Calculated properties

| formula | space group | system | functional | remark | result |
|---|---|---|---|---|---|
| Ca6Zn5Ga | Cmmm | - | SG4 | doubtful: it includes the strain energy of another functional's geometry | E_form -0.21 eV/atom |
| CuCo2Te4 | I4_1/amd | neutral interstitial Cu, calculated in a cell of 28 atoms | HISS | - | density of states N(E) averaged over approximately E_F ± 0.4 eV 0.200 states/eV per atom |
| LaYGaAl | F-43m | neutral Al vacancy, calculated in a cell of 32 atoms | r2SCAN+SOC | - | density of states N(E) averaged over approximately E_F ± 0.4 eV 0.517 states/eV per atom |
| Pb8Se3Te5 | P2/m | - | hybrid DFT (HSE06) | - | onset energy of strong light absorption (abs. coeff. 10/μm) 1.666 eV; reflectivity at 589 nm 58.28 %; real part of the complex refractive index at 589 nm 6.667; Im(ñ) at 589 nm 2.267; real part of the complex refractive index at 193 nm 1.037; Im(ñ) at 193 nm 1.248 |
| rubidium trichlorostannate (RbSnCl3) | P2_1/m | - | HISS | - | computed E_g^dir 4.131 eV |
| Li5ReN4 | Pmmn | Mo dopant on a Re site, site fraction 1/4 | DFT (r2SCAN) | - | onset energy of strong light absorption (abs. coeff. 10/μm) 3.647 eV; reflectivity at 589 nm 16.92 %; real part of the complex refractive index at 589 nm 2.397; Im(ñ) at 589 nm 0.045; real part of the complex refractive index at 193 nm 2.024; Im(ñ) at 193 nm 1.145 |
| ZrNbW2N4 | P-6m2 | neutral N vacancy (next to 3 W and 3 Zr), calculated in a cell of 32 atoms | r2SCAN+SOC | - | density of states N(E) averaged over approximately E_F ± 0.4 eV 0.318 states/eV per atom |
| LaYRuCu(110) slab | F-43m | 12.2 Å thick film | SevenNet-l3i5 (machine-learned potential) | - | surface energy per unit area 0.62 J m-2 |
| Ag3In(100) slab | I4/mmm | 4.2 Å thick film | DFT (LDA) | doubtful | density of states N(E) averaged over approximately E_F ± 0.2 eV 0.304 states/eV per atom |
| WRuNi2 | I-4m2 | (100) surface, 3.7 Å film | DFT (r2SCAN) | - | average nearest-neighbor distance 2.447 Å; distance between the top and bottom atomic planes of the slab 2.038 Å; shortest interatomic distance 2.428 Å |
| ErPd2Sn | Fm-3m | (110) surface, 9.4 Å film | DFT (PBEsol) | - | E_vac − E_F 3.21 eV |
| rock-salt lanthanum monosulphide | Fm-3m | neutral La vacancy, calculated in a cell of 32 atoms | DFT (PBEsol) | - | density of states N(E) averaged over approximately E_F ± 0.4 eV 0.513 states/eV per atom |